First-principles data

According to CCSD(T)//ωB97X-D3(BJ), the gas-phase dissociative ionization e⁻ + GeH2(iBu) → GeH2 + iBu⁺ (rearranged) + 2 e⁻ (remark: not checked against measurements) has a thermodynamic threshold energy at 0 K of 8.67 eV.

At the PBE0-D3(BJ)//ωB97X-D3(BJ) level, dissociative electron attachment to gas-phase HfS yielding S⁻ and Hf (remark: not checked against measurements; includes a large, rough spin-orbit shift; an atom's spin-orbit lowering may be too small) shows a thermodynamic threshold energy at 0 K of 3.87 eV.

According to PBE0-D3(BJ)//ωB97X-D3(BJ), the gas-phase dissociative electron attachment e⁻ + Ni(MeCp)F → Ni(MeCp)⁻ + F (remark: not checked against measurements; a ground state's spin is unsure) has a thermodynamic threshold energy at 0 K of 4.48 eV.

At the CCSD(T)//ωB97X-D3(BJ) level, the gas-phase dissociative electron attachment e⁻ + Bi(vinyl) → Bi⁻ + C2H3 (remark: not checked against measurements) shows a thermodynamic threshold energy at 0 K of 1.00 eV.

At the PBE0-D3(BJ)//ωB97X-D3(BJ) level, the reaction CoCl(OH)(g) + e⁻ → CoCl⁺(g) + OH(g) + 2e⁻ (remark: not checked against measurements) shows a thermodynamic threshold energy at 0 K of 12.65 eV.

According to PBE0-D3(BJ)//ωB97X-D3(BJ), the gas-phase dissociative ionization e⁻ + InCl2(NMe3) → InCl(NMe3)⁺ + Cl + 2 e⁻ (remark: not checked against measurements) has a thermodynamic threshold energy at 0 K of 10.11 eV.

At the B2GP-PLYP-D3(BJ)//ωB97X-D3(BJ) level, the gas-phase dissociative electron attachment e⁻ + La(iPrCp) → La⁻ + iPrCp (remark: not checked against measurements; a ground state's spin is unsure; an atom's spin-orbit lowering may be too small) shows a thermodynamic threshold energy at 0 K of 3.95 eV.

At the ωB97M-V//ωB97X-D3(BJ) level, the reaction Bi(SiH$_3$)$_2$(g) + e⁻ → Bi(SiH$_3$)⁺(g) + SiH$_3$(g) + 2e⁻ (remark: not checked against measurements) shows a thermodynamic threshold energy at 0 K of 9.56 eV.

According to B2GP-PLYP-D3(BJ)//ωB97X-D3(BJ), the gas-phase dissociative ionization e⁻ + MoCl(OEt) → Mo(OEt) + Cl⁺ + 2 e⁻ (remark: not checked against measurements) has a thermodynamic threshold energy at 0 K of 17.27 eV.

According to CCSD(T)//ωB97X-D3(BJ), the gas-phase DI channel e⁻ + SiOBr$_2$ → 2e⁻ + SiOBr⁺ + Br (remark: not checked against measurements) has a thermodynamic threshold energy at 0 K of 12.53 eV.

According to ωB97M-V//ωB97X-D3(BJ), the gas-phase dissociative ionization e⁻ + Mo(O)H2 → MoH2⁺ (rearranged) + O + 2 e⁻ (remark: not checked against measurements) has a thermodynamic threshold energy at 0 K of 13.34 eV.

At the r2SCAN-D4//ωB97X-D3(BJ) level, the gas-phase dissociative ionization e⁻ + Zr(CH2tBu)Cl3 → Zr(CH2tBu)Cl2⁺ (rearranged) + Cl + 2 e⁻ (remark: not checked against measurements) shows a thermodynamic threshold energy at 0 K of 11.35 eV.

At the r2SCAN-D4//ωB97X-D3(BJ) level, electron-impact dissociative attachment of HfCl$_4$(OH$_2$) gas forming HfCl$_3$(OH$_2$) and Cl⁻ (remark: not checked against measurements) shows a thermodynamic threshold energy at 0 K of 1.58 eV.

At the PBE0-D3(BJ)//ωB97X-D3(BJ) level, the gas-phase dissociative electron attachment e⁻ + HfCp2F → HfCp2 + F⁻ (remark: not checked against measurements; a ground state's spin is unsure) shows a thermodynamic threshold energy at 0 K of 3.43 eV.

According to CCSD(T)//ωB97X-D3(BJ), the gas-phase ion-pair formation e⁻ + GaEtCl2 → GaEtCl⁺ + Cl⁻ + e⁻ (remark: not checked against measurements) has a thermodynamic threshold energy at 0 K of 7.75 eV.

At the ωB97M-V//ωB97X-D3(BJ) level, the gas-phase dissociative ionization e⁻ + Ta(NEtMe) → Ta + NEtMe⁺ (rearranged) + 2 e⁻ (remark: not checked against measurements; an atom's spin-orbit lowering may be too small) shows a thermodynamic threshold energy at 0 K of 8.56 eV.

At the B2GP-PLYP-D3(BJ)//ωB97X-D3(BJ) level, the gas-phase dissociative electron attachment e⁻ + CuCp(N2) → CuCp⁻ + N2 (remark: not checked against measurements; a structure keeps a stray imaginary mode) shows a thermodynamic threshold energy at 0 K of 0.42 eV.

At the ωB97M-V//ωB97X-D3(BJ) level, the gas-phase dissociative electron attachment e⁻ + Ir(EtCp)(C2H4) → Ir(C2H4)⁻ + EtCp (remark: not checked against measurements; a ground state's spin is unsure; spin-contaminated) shows a thermodynamic threshold energy at 0 K of 3.46 eV.

At the B2GP-PLYP-D3(BJ)//ωB97X-D3(BJ) level, the gas-phase dissociative ionization e⁻ + Ta(NtBu)(NEt2) → Ta(NEt2)⁺ (rearranged) + NtBu + 2 e⁻ (remark: not checked against measurements; a ground state's spin is unsure) shows a thermodynamic threshold energy at 0 K of 12.61 eV.

At the ωB97M-V//ωB97X-D3(BJ) level, the reaction W(PF$_3$)$_2$(g) + e⁻ → W(PF$_3$)⁺(g) + PF$_3$(g) + 2e⁻ (remark: not checked against measurements) shows a thermodynamic threshold energy at 0 K of 8.36 eV.

At the B2GP-PLYP-D3(BJ)//ωB97X-D3(BJ) level, the gas-phase ion-pair formation e⁻ + BFI2 → BI2⁺ + F⁻ + e⁻ (remark: not checked against measurements) shows a thermodynamic threshold energy at 0 K of 10.19 eV.

At the r2SCAN-D4//ωB97X-D3(BJ) level, the dissociative attachment process e + NH$_2$ → H + NH⁻ in the gas phase (remark: not checked against measurements) shows a thermodynamic threshold energy at 0 K of 3.66 eV.

At the B2GP-PLYP-D3(BJ)//ωB97X-D3(BJ) level, electron-impact dissociative attachment of SiH$_3$F gas forming SiH$_2$F and H⁻ (remark: not checked against measurements) shows a thermodynamic threshold energy at 0 K of 3.40 eV.

At the r2SCAN-D4//ωB97X-D3(BJ) level, the dissociative attachment process e + ZnCl$_2$(CO) → Cl + ZnCl(CO)⁻ in the gas phase (remark: not checked against measurements) shows a thermodynamic threshold energy at 0 K of 2.40 eV.

According to B2GP-PLYP-D3(BJ)//ωB97X-D3(BJ), the dipolar dissociation (DD) channel e⁻ + GeF$_2$Cl$_2$ → Cl⁻ + [GeF$_2$Cl]⁺ + e⁻ (gas phase) (remark: not checked against measurements) has a thermodynamic threshold energy at 0 K of 9.78 eV.

At the r2SCAN-D4//ωB97X-D3(BJ) level, the gas-phase electron-impact dissociative ionization Si(NSi$_2$H$_6$) + e⁻ → NSi$_2$H$_6$⁺ (rearranged) + Si + 2e⁻ (remark: not checked against measurements) shows a thermodynamic threshold energy at 0 K of 10.36 eV.

At the B2GP-PLYP-D3(BJ)//ωB97X-D3(BJ) level, the gas-phase dissociative ionization e⁻ + BH2(NMe3) → BH(NMe3) + H⁺ + 2 e⁻ (remark: not checked against measurements; a ground state's spin is unsure) shows a thermodynamic threshold energy at 0 K of 17.73 eV.

At the r2SCAN-D4//ωB97X-D3(BJ) level, the gas-phase dissociative ionization e⁻ + MnOCl2 → MnCl2 + O⁺ + 2 e⁻ (remark: not checked against measurements; the double hybrid and the other functionals disagree) shows a thermodynamic threshold energy at 0 K of 16.98 eV.

According to B2GP-PLYP-D3(BJ)//ωB97X-D3(BJ), the gas-phase dissociative electron attachment e⁻ + GaF2Br → GaF2⁻ + Br (remark: not checked against measurements) has a thermodynamic threshold energy at 0 K of 0.72 eV.

At the r2SCAN-D4//ωB97X-D3(BJ) level, the gas-phase dissociative electron attachment e⁻ + Co(CO)(NO)(PH3) → Co(CO)(NO)⁻ + PH3 (remark: not checked against measurements) shows a thermodynamic threshold energy at 0 K of -0.10 eV.

According to PBE0-D3(BJ)//ωB97X-D3(BJ), the gas-phase dissociative ionization e⁻ + TiF3(NH3) → TiF3⁺ + NH3 + 2 e⁻ (remark: not checked against measurements) has a thermodynamic threshold energy at 0 K of 10.35 eV.

According to r2SCAN-D4//ωB97X-D3(BJ), electron-impact dissociative attachment of RhF$_2$Cl gas forming RhF$_2$ and Cl⁻ (remark: not checked against measurements) has a thermodynamic threshold energy at 0 K of -1.01 eV.